Computed values

According to DFT-PBEsol, the Lomer edge dislocation in Al (Fm-3m) (Burgers vector 1/2⟨110⟩, line along ⟨110⟩, glide plane (001), core structure: compact, dipole array with cores 42 Å apart) (remark: not checked against measurements) has a minimum relative change in atomic Voronoi volume at the dislocation core, relative to bulk of -4.1 % and a most positive relative deviation of a core atom's Voronoi cell volume from its bulk value of 14.8 %.
According to DFT-r2SCAN, the 90° Shockley partial in BAs (F-43m) (Burgers vector 1/6⟨112⟩, line along ⟨110⟩, glide plane (111), core structure: glide set, with the single-period reconstruction, dipole array with cores 16 Å apart) (remark: not checked against measurements) has a (ΔV/V$_{bulk}$)_min of the atomic Voronoi cells at the As core of -5.9 % and a maximum change in atomic Voronoi volume relative to bulk at the As core of 12.1 %.